First-principles data

According to r²SCAN, Hf replacing Al in ordered Ga0.125Al0.875N (Cm, #8) (an ordered alloy, on the 4b site with 4 N neighbours at a mean 1.89 Å) has a number of unpaired electrons in the +1 charge state of 0.0 and a number of unpaired electrons in the 0 charge state of 1.
At the r²SCAN level, Y replacing Zr in antiferroelectric PbZrO3 shows a number of unpaired electrons in the 0 charge state of 1 and a number of unpaired electrons in the -1 charge state of 0.0.
According to r²SCAN, Si replacing Zr in ordered Hf0.5Zr0.5O2 (P-1, #2) (an ordered alloy) has a number of unpaired electrons in the +4 charge state of 0.0, a number of unpaired electrons in the +2 charge state of 0.0, a number of unpaired electrons in the 0 charge state of 0.0, a number of unpaired electrons in the -1 charge state of 1, a number of unpaired electrons in the -2 charge state of 0.0 and a Si local moment for q = -1 (PAW sphere) of 0.35 μ_B.
According to r²SCAN, C replacing Al in normal spinel MgAl2O4 has a number of unpaired electrons in the +1 charge state of 0.0, a number of unpaired electrons in the 0 charge state of 1, a number of unpaired electrons in the -1 charge state of 0.0 and a C local moment for q = 0 (PAW sphere) of 0.49 μ_B.
At the r²SCAN level, Hf replacing Al in ordered Sc0.125Al0.875N (Cm, #8) (an ordered alloy, on the 2a site with 4 N neighbours at a mean 1.91 Å) shows a number of unpaired electrons in the +1 charge state of 0.0 and a number of unpaired electrons in the 0 charge state of 1.
At the r²SCAN level, Y replacing Si in α-Si3N4 (on the 6c site with 4 N neighbours at a mean 1.74 Å) (remark: the spin is unsure) shows a number of unpaired electrons in the +2 charge state of 1, a number of unpaired electrons in the 0 charge state of 1, a number of unpaired electrons in the -1 charge state of 0.0, an Y local moment for q = +2 (PAW sphere) of 0.01 μ_B and an Y local moment for q = 0 (PAW sphere) of 0.00 μ_B.
According to r²SCAN, Au on Zn's site in zinc-blende ZnSe (F-43m) has a number of unpaired electrons in the 0 charge state of 1 and a number of unpaired electrons in the -1 charge state of 0.0.
At the r²SCAN level, Cr replacing Al in wurtzite AlN shows a number of unpaired electrons in the +3 charge state of 0.0, a number of unpaired electrons in the +2 charge state of 1, a number of unpaired electrons in the +1 charge state of 2, a number of unpaired electrons in the 0 charge state of 3, a number of unpaired electrons in the -1 charge state of 4 and a number of unpaired electrons in the -2 charge state of 5.
According to r²SCAN, Cr replacing Al in zinc-blende AlAs has a number of unpaired electrons in the +1 charge state of 2, a number of unpaired electrons in the 0 charge state of 3, a number of unpaired electrons in the -1 charge state of 4, a Cr local moment for q = +1 (PAW sphere) of 2.61 μ_B, a Cr local moment for q = 0 (PAW sphere) of 2.96 μ_B and a Cr local moment for q = -1 (PAW sphere) of 3.29 μ_B.
At the r²SCAN level, P replacing F in tetragonal MgF2 (remark: the spin is unsure) shows a number of unpaired electrons in the +4 charge state of 0.0, a number of unpaired electrons in the +3 charge state of 1, a number of unpaired electrons in the +2 charge state of 0.0, a number of unpaired electrons in the +1 charge state of 1, a number of unpaired electrons in the 0 charge state of 2 and a number of unpaired electrons in the -1 charge state of 1.
According to r²SCAN, Mg replacing Al in Al7BN8 (Cm, #8) (an ordered alloy, on the 4b site with 4 N neighbours at a mean 1.90 Å) (remark: a lower state may be missing) has a number of unpaired electrons in the -1 charge state of 0.0.
According to r²SCAN+rVV10, B replacing W in tungstenite (WS2) (P63/mmc, #194) (remark: the spin is unsure) has a number of unpaired electrons in the 0 charge state of 1, a number of unpaired electrons in the -2 charge state of 1, a B local moment for q = 0 (PAW sphere) of 0.00 μ_B and a B local moment for q = -2 (PAW sphere) of 0.01 μ_B.
According to r²SCAN, Ru replacing In in bixbyite In2O3 (on the 8a site with 6 O neighbours at a mean 2.18 Å) (remark: the spin is unsure) has a number of unpaired electrons in the +2 charge state of 3, a number of unpaired electrons in the +1 charge state of 2, a Ru local moment for q = +2 (PAW sphere) of 2.16 μ_B and a Ru local moment for q = +1 (PAW sphere) of 1.65 μ_B.
According to r²SCAN, Si on O's site in Dy2O3 (Ia-3) has a number of unpaired electrons in the +6 charge state of 0.0, a number of unpaired electrons in the +5 charge state of 1, a number of unpaired electrons in the +4 charge state of 0.0, a number of unpaired electrons in the +3 charge state of 1, a number of unpaired electrons in the +2 charge state of 0.0 and a number of unpaired electrons in the 0 charge state of 0.0.
At the r²SCAN+rVV10 level, interstitial Mo in In4AsP3 (P-43m) (an ordered alloy) (remark: the spin is unsure; a lower state may be missing) shows a number of unpaired electrons in the +4 charge state of 2, a number of unpaired electrons in the +3 charge state of 3, a number of unpaired electrons in the +2 charge state of 2, a number of unpaired electrons in the +1 charge state of 1, a number of unpaired electrons in the 0 charge state of 4 and a Mo local moment for q = +4 (PAW sphere) of 1.53 μ_B.
At the r²SCAN level, interstitial F in beta-Ga2O3 (remark: the spin is unsure; a lower state may be missing) shows a number of unpaired electrons in the -1 charge state of 0.0.
According to r²SCAN, As replacing F in alpha-CaF2 has a number of unpaired electrons in the +4 charge state of 0.0, a number of unpaired electrons in the +3 charge state of 1, a number of unpaired electrons in the +2 charge state of 0.0, a number of unpaired electrons in the +1 charge state of 1, a number of unpaired electrons in the 0 charge state of 0.0 and a number of unpaired electrons in the -1 charge state of 1.
At the r²SCAN level, Na replacing Ce in cubic CeO2 (remark: the spin is unsure) shows a number of unpaired electrons in the +1 charge state of 2, a number of unpaired electrons in the 0 charge state of 1, a number of unpaired electrons in the -3 charge state of 0.0, a Na local moment for q = +1 (PAW sphere) of 0.00 μ_B and a Na local moment for q = 0 (PAW sphere) of 0.00 μ_B.
According to r²SCAN, N replacing O in tetragonal PbTiO3 (P4mm, #99) (on the 2c site with 2 Ti neighbours at a mean 1.97 Å) (remark: the spin is unsure) has a number of unpaired electrons in the +2 charge state of 1, a number of unpaired electrons in the -1 charge state of 0.0 and a N local moment for q = +2 (PAW sphere) of 0.43 μ_B.
According to r²SCAN+rVV10, Sb replacing Ge in cristobalite-like GeSe2 (I-42d, #122) has a number of unpaired electrons in the +1 charge state of 0.0, a number of unpaired electrons in the 0 charge state of 1, a number of unpaired electrons in the -1 charge state of 0.0 and a Sb local moment for q = 0 (PAW sphere) of 0.11 μ_B.
At the r²SCAN level, As replacing Al in ordered In0.125Al0.875N (Cm, #8) (an ordered alloy, on the 2a site with 4 N neighbours at a mean 1.91 Å) shows a number of unpaired electrons in the +2 charge state of 0.0, a number of unpaired electrons in the 0 charge state of 0.0, a number of unpaired electrons in the -1 charge state of 1, a number of unpaired electrons in the -2 charge state of 0.0 and an As local moment for q = -1 (PAW sphere) of 0.29 μ_B.
At the r²SCAN level, interstitial W in hexagonal La2O3 (P-3m1) (remark: the spin is unsure; a lower state may be missing) shows a number of unpaired electrons in the +6 charge state of 0.0, a number of unpaired electrons in the +4 charge state of 2, a number of unpaired electrons in the +2 charge state of 0.0, a number of unpaired electrons in the +1 charge state of 1, a number of unpaired electrons in the 0 charge state of 0.0 and a W local moment for q = +4 (PAW sphere) of 1.38 μ_B.
At the r²SCAN level, interstitial W in diamond-cubic Ge (remark: the spin is unsure; a lower state may be missing) shows a number of unpaired electrons in the +1 charge state of 1, a number of unpaired electrons in the 0 charge state of 0.0 and a W local moment for q = +1 (PAW sphere) of 0.50 μ_B.
At the r²SCAN level, interstitial W in Y3Al5O12 garnet (remark: the spin is unsure; a lower state may be missing) shows a number of unpaired electrons in the +6 charge state of 0.0, a number of unpaired electrons in the +5 charge state of 1, a number of unpaired electrons in the +4 charge state of 2, a number of unpaired electrons in the +1 charge state of 1, a number of unpaired electrons in the 0 charge state of 0.0 and a W local moment for q = +5 (PAW sphere) of 0.82 μ_B.
At the r²SCAN level, interstitial Ru in alpha-BeO (remark: the spin is unsure; a lower state may be missing) shows a number of unpaired electrons in the -1 charge state of 1, a number of unpaired electrons in the -2 charge state of 0.0, a number of unpaired electrons in the -4 charge state of 0.0, a Ru local moment for q = +5 (PAW sphere) of 1.95 μ_B, a Ru local moment for q = +4 (PAW sphere) of 1.40 μ_B and a Ru local moment for q = +3 (PAW sphere) of 0.78 μ_B.
According to r²SCAN, Ru replacing Y in rhombohedral YOF (R-3m, #166) (remark: the spin is unsure) has a number of unpaired electrons in the -3 charge state of 0.0, a Ru local moment for q = +3 (PAW sphere) of 1.27 μ_B, a Ru local moment for q = +2 (PAW sphere) of 0.72 μ_B, a Ru local moment for q = 0 (PAW sphere) of 2.40 μ_B, a Ru local moment for q = -1 (PAW sphere) of 1.69 μ_B and a Ru local moment for q = -2 (PAW sphere) of 0.92 μ_B.
At the r²SCAN+rVV10 level, Pd replacing Mo in 2H-MoS2 (remark: the spin is unsure; a lower state may be missing) shows a number of unpaired electrons in the -1 charge state of 1 and a Pd local moment for q = -1 (PAW sphere) of 0.06 μ_B.
At the r²SCAN level, interstitial Zn in zinc-blende BP (remark: a lower state may be missing; the spin is unsure) shows a number of unpaired electrons in the +2 charge state of 0.0, a number of unpaired electrons in the +1 charge state of 1 and a Zn local moment for q = +1 (PAW sphere) of 0.07 μ_B.
At the r²SCAN level, Ba replacing Si in 3C-SiC (F-43m, #216) (remark: the spin is unsure) shows a number of unpaired electrons in the +2 charge state of 4, a number of unpaired electrons in the +1 charge state of 3, a number of unpaired electrons in the 0 charge state of 2, a number of unpaired electrons in the -1 charge state of 1, a Ba local moment for q = +2 (PAW sphere) of 0.23 μ_B and a Ba local moment for q = +1 (PAW sphere) of 0.18 μ_B.
At the r²SCAN+rVV10 level, O replacing Sb in zinc-blende AlSb shows a number of unpaired electrons in the +1 charge state of 0.0, a number of unpaired electrons in the 0 charge state of 1, a number of unpaired electrons in the -1 charge state of 0.0 and an O local moment for q = 0 (PAW sphere) of 0.04 μ_B.
At the r²SCAN level, interstitial Ti in zinc-blende CdS (F-43m, #216) (remark: the spin is unsure; a lower state may be missing) shows a number of unpaired electrons in the +4 charge state of 0.0, a number of unpaired electrons in the +3 charge state of 1, a number of unpaired electrons in the +2 charge state of 2, a Ti local moment for q = +3 (PAW sphere) of 0.88 μ_B and a Ti local moment for q = +2 (PAW sphere) of 1.57 μ_B.
At the r²SCAN+rVV10 level, C on Te's site in 2H-MoTe2 (P63/mmc) shows a number of unpaired electrons in the 0 charge state of 0.0, a number of unpaired electrons in the -1 charge state of 1 and a C local moment for q = -1 (PAW sphere) of 0.12 μ_B.